First-principles data

hexagonal KTlS$_2$ (No. 187) by HSE06 hybrid DFT => ΔH$_f$ -0.63 eV per atom
monoclinic MnGe$_2$I$_6$ (No. 12) by SCAN+rVV10 => largest single-site spin moment (m$_{max}$) 4.469 μB
hexagonal ZnMoN$_2$ (No. 194) by SevenNet-0 (machine-learned potential) => lowest optical phonon frequency at Γ (imaginary shown as negative) 88.59 1/cm
Sn2PbSi (P3m1), at 1.5 GPa by r2SCAN meta-GGA => volumetric strain -3.075 %
rhombohedral In$_3$Ga$_4$P$_6$As (No. 160) by HSE06 hybrid DFT => lowest optical phonon frequency at Γ (imaginary shown as negative) 36.63 1/cm
monoclinic AlVO$_4$ (aluminum orthovanadate) (No. 13) by GGA-PBEsol (remark: doubtful) => directionally averaged hole effective mass (harmonic mean) 0.991 m_0
rhombohedral ordered Mg$_{0.75}$Zn$_{0.25}$Se (No. 166) by LDA+U => calculated lowest direct band-gap energy E$_{dir}$ 1.181 eV
wurtzite magnesium selenide (No. 186), +3.6% (11$\bar{2}$0) biaxial strain by GGA-PBEsol => energy relative to the unstrained structure 14.25 meV atom⁻¹, mean in-plane normal stress in the tension-positive convention 2.530 GPa